Q: What does PBEsol give for interstitial Cr diffusion in AlN (aluminum nitride) (path: the lowest for long-range travel within one plane, charge 0) (remark: a change of spin could lower the barrier; the supercell may bias an open shell's anisotropy; not checked against measurements)?
A: The slope of the migration barrier with tensile biaxial strain in the (001) plane is 45 meV/%, the slope of the migration barrier with tensile strain under uniaxial stress along [100] (minimum over orientations) is 1 meV/% and the slope of the migration barrier with tensile strain under uniaxial stress along [100] (maximum over orientations) is 44 meV/%.

Q: What does RPBE ΔSCF on r2SCAN+rVV10 geometries give for an O atom (in OH; bonded to H, and to 3 Mo of the surface; one of 2 alike) of reacted H2O2 (split into 2 × OH (on Mo)) on uncovered (110) face of molybdenum (0.89 nm⁻² coverage) (remark: not checked against measurements; other products may be lower)?
A: The core-level O 1s binding-energy shift (relative to O bonded to H and O in gaseous H2O2, after adding the adsorbate-free surface's work function) is -4.05 eV.

Q: What does r2SCAN+rVV10//rev-vdW-DF2 give for CHCHCHC(ads) → CHCHC(ads) + CH(ads) on O-covered Ru(0001), initial O coverage 11.8 atoms nm⁻² (supercell area of 1.02 nm²) (remark: the same calculation in rev-vdW-DF2 missed its lab check on clean surfaces' barriers; the layer rearranges into a higher form than its reference, and a lower one may exist)?
A: The reverse activation barrier from the separately adsorbed products is 0.92 eV.

Q: What does RPBE//r2SCAN+rVV10 give for the reaction Zr* + 4 F* + 4 HBr(g) → Zr vacancy + ZrBr4(g) + 4 HF(g) at a top Zr atom (originally bonded to 6 F) on ZrF4(100) in the β phase (1.54 nm² supercell) (remark: r2SCAN+rVV10 missed its lab check on which materials etch)?
A: The overall reaction energy per atom removed is 1.58 eV.

Task: estimate the r2SCAN result for the Σ15 (5-12)[11-2] symmetric tilt grain boundary in rock-salt MgO (remark: from thin grains and few k-points, so it can be tenths of an eV off).
Answer: highest occupied level relative to the bulk valence band maximum 0.14 eV and lowest empty level relative to the bulk conduction band minimum -1.66 eV

Q: What does transition-state theory on r2SCAN+rVV10 give for the reaction HBpin → C6H12BO2* + H* (by C-H scission; HBpin = pinacolborane) on bare Cu(111) (0.88 nm² cell, gas at 10 Pa) (remark: this method missed its lab check on sticking probabilities; assumes that the H is carried off; with estimated vibrations)?
A: The log10 of the net rate per site in s⁻¹, ignoring competing reactions (150 °C) is -6.7, the log10 of the net rate per site in s⁻¹, ignoring competing reactions (250 °C) is -5.3, the log10 of the net rate per site in s⁻¹, ignoring competing reactions (350 °C) is -4.3 and the log10 of the net rate per site in s⁻¹, ignoring competing reactions (450 °C) is -3.6.

Q: What does r2SCAN + defect scattering theory give for chlorine displaced off-center from the nickel lattice site in Al3Ni (space group Pnma, No. 62) (remark: not checked against measurements)?
A: The residual resistivity in the dilute limit (averaged over directions) is 45.3 μΩ cm per at.%, the residual resistivity in the dilute limit (along a) is 46.5 μΩ cm per at.%, the residual resistivity in the dilute limit (along b) is 37.3 μΩ cm per at.% and the residual resistivity in the dilute limit (along c) is 52.1 μΩ cm per at.%.

Q: What does r2SCAN give for interstitial Cl in amorphous In-Ga-Zn oxide (In:Ga:Zn = 5:1:6) (at a site where it rests at charge -1 as a chloride ion, with Cl bonded to Ga at 2.56 Å, Zn at 2.61 Å, Zn at 2.75 Å, In at 2.87 Å, In at 2.97 Å, Fermi level at the conduction band minimum, against ½Cl2) (remark: a learned potential made the glass; not checked against measurements; one site in one model)?
A: The formation energy (charge -1) is -0.66 eV.